Calculated properties

crystal; symmetry; case; theory; remark; result
calcium pyroniobate; C2/m, No. 12; -; DFT (PBEsol); without LO-TO splitting; highest-frequency Γ mode without LO–TO splitting 868 cm^-1
Cd3ZnS3Te; P3m1; -1.5% biaxial strain in the (0001) plane; BEEF-vdW; -; lowest Γ-point phonon frequency excluding acoustic modes (imaginary reported as negative) 24.33 cm^-1
Al1 N7 Sc6; Immm, No. 71; -1.6% biaxial strain in the (001) plane; hybrid DFT (HSE06); -; lowest Γ-point phonon frequency excluding acoustic modes (imaginary reported as negative) 135.6 cm^-1
Au1 Nb2 Ta3; P4/mmm, No. 123; -; AM05; -; mean atomic volume 17 Å³ per atom
Cs3 P1 S3; R3m, No. 160; -1.5% uniaxial strain along [1-100]; MACE-MPA-0 (machine-learned potential); -; "elastic strain energy 0.295 meV per atom; stress along the uniaxial loading direction (positive for tension) -0.186 GPa"
Al1 Au1 Ba2; Amm2, No. 38; on the lattice of Ba2MgAu; DFT (PBEsol); -; "average DOS within approximately ±0.2 eV of the Fermi level 0.928 states/eV per atom; mean Fermi speed 2.658 10⁵ m/s; direction-averaged Drude plasma frequency 2.436 eV; orientation-averaged ρλ product 27.75 10⁻¹⁶ Ω m²"
BeAg2SnS4; I-42m; -; PET-OMAD-S (machine-learned potential); -; ΔEf -0.4 eV per atom
Pb4CdHgS4Se2; P1; -; hybrid DFT (HSE06); -; "highest zone-center phonon frequency of the computed cell 265.1 cm^-1; Pb₂CdS₂Se–Pb₂HgS₂Se mixing energy (Cm endmembers as reference) 0.327 meV per atom"
As2 Be1 Cs2 K2; R3̄m, No. 166; -; DFT-LDA; -; theoretical lowest direct band-gap energy E_dir 0.568 eV
Al2 O6 Sn1 Zn1; P3̄m1, No. 164; +1.6% biaxial strain in the (0001) plane; r2SCAN+D3(BJ); -; "length of lattice vector a 3.138 Å; lattice constant c 13.03 Å; density 4.992 g/cc; mean nearest-neighbour distance 1.890 Å; d_min(Zn–first shell) 2.119 Å; largest Zn–ligand distance in the first coordination shell 2.119 Å"
ordered NaAlS₁.₅Te₀.₅; C2, No. 5; -; DFT-LDA; doubtful; hole effective mass mh* harmonically averaged over directions 0.648 m₀
TiMoCN; P-3m1; -; hybrid DFT (HSE06); -; average DOS within approximately ±0.2 eV of the Fermi level 0.427 states/eV per atom
Ga1 Mg6 Sn1; Amm2, No. 38; -; HISS; -; theoretical band gap 0.0 eV
La2 Pd1 Te1; R3̄m, No. 166; -; DFT (PBEsol); -; "elastic stiffness constant C13 48.30 GPa; elastic stiffness constant C33 101.2 GPa; elastic stiffness constant C44 22.84 GPa; Poisson's ratio (Voigt–Reuss–Hill average) 0.337; longitudinal wave velocity of the polycrystalline aggregate 3.554 km s⁻¹; transverse acoustic velocity vT in polycrystalline form 1.761 km s⁻¹"
Br1 H1 I1 K1; Pm, No. 6; -; DFT-LDA; -; effective mass of electrons 0.33 m₀
Co1 Mo2 Ti3; P4/mmm, No. 123; -; EAM (force field); -; "elastic stiffness constant C44 91.18 GPa; Poisson's ratio (Voigt–Reuss–Hill average) 0.308; longitudinal wave velocity of the polycrystalline aggregate 5.957 km s⁻¹; transverse acoustic velocity vT in polycrystalline form 3.136 km s⁻¹; θD from the mean sound velocity 415.6 K"
2H-WSe2; P63/mmc; -; DFT-LDA; -; lowest Γ-point phonon frequency excluding acoustic modes (imaginary reported as negative) 24.85 cm^-1
K2SnF6; P-31m; -; hybrid DFT (HSE06); -; theoretical band gap 7.9 eV
Hf3ScTi4P4; I4mm; -; DFT (PBEsol); -; mean atomic volume 16 Å³ per atom
B2 C1 Te1; I4̄2d, No. 122; at 5 GPa; hybrid DFT (HSE06); -; theoretical lowest direct band-gap energy E_dir 0.957 eV
ordered Mg₀.₅Zn₀.₅I; P6₃/mmc, No. 194; -; DFT (PBEsol); -; "average high-frequency dielectric constant 4.211; static refractive index n(0) averaged over directions 2.052; birefringence n∥ − n⊥ relative to the optic axis -0.184; lowest Γ-point phonon frequency excluding acoustic modes (imaginary reported as negative) -28.40 cm^-1"
Ag1 Bi1 Cl6 Li2; R3, No. 146; -; DFT (PBEsol); -; ΔEf -1.3 eV per atom
Ba4 Pb1 Te5; I4/mmm, No. 139; -; vdW-DF2; -; theoretical lowest direct band-gap energy E_dir 1.379 eV
Br1 I1 Pb1; C2/m, No. 12; -; r2SCAN+rVV10; -; lowest Γ-point phonon frequency excluding acoustic modes (imaginary reported as negative) 21.71 cm^-1
Cd1 Pd5; Cmmm, No. 65; -; PET-OMat-S (machine-learned potential); without LO-TO splitting; highest-frequency Γ mode without LO–TO splitting 194 cm^-1
Ca2 Cd1 Se3; Immm, No. 71; -; SevenNet-l3i5 (machine-learned potential); -; lowest Γ-point phonon frequency excluding acoustic modes (imaginary reported as negative) -58.93 cm^-1
Cs3 S2 Se2 Ta1; Fmm2, No. 42; +2% biaxial strain in the (001) plane, other dimensions held; hybrid DFT (HSE06); -; lowest Γ-point phonon frequency excluding acoustic modes (imaginary reported as negative) 30.75 cm^-1
ordered Mg₀.₂₅Zn₀.₇₅O; P4̄3m, No. 215; at 8 GPa; PET-MAD-S 1.6+D3(BJ) (machine-learned potential); -; mean atomic volume 11 Å³ per atom
F6 Ni1 W1; R3̄, No. 148; -; MACE-MPA-0 (machine-learned potential); -; lowest Γ-point phonon frequency excluding acoustic modes (imaginary reported as negative) 78.23 cm^-1
Y2ScAlO6; C2/m; -; hybrid DFT (HSE06); -; theoretical band gap 5.9 eV
Pd1 S1 Sn1 Te3; Cm, No. 8; -; r2SCAN+D3(BJ); doubtful; mean atomic volume 25 Å³ per atom
Cd1 Na2 Pb1 S2 Se2; Fmm2, No. 42; -; PET-OMAD-S (machine-learned potential); without LO-TO splitting; highest-frequency Γ mode without LO–TO splitting 287 cm^-1